{"formula": "near-interface Si vacancy in SiO2/Si0.5Ge0.5(001) with the Si0.5Ge0.5 strained to match Si", "case": "4.9 Å from interface 1 on the Si0.5Ge0.5 side, at a site with 2 Ge and 2 Si nearest neighbours", "xc": "HISS", "remark": "one site in one model; a nearby site is lower; a lower state of another sort isn't counted; a broken-symmetry spin state; the same calculation in HSE06 missed its lab check", "(0/-1) charge transition level above the VBM of Si0.5Ge0.5 [eV]": 0.41}